Computed values

## Mg₄VO₅ in C2/m
r2SCAN+U results
density: 4.00 g/cm3
signed distance to the hull of all other phases (positive above): 4 meV atom⁻¹

## Hf2WO7 in P21/c
r2SCAN+rVV10 results
formation energy from the elements: -3.2 eV/atom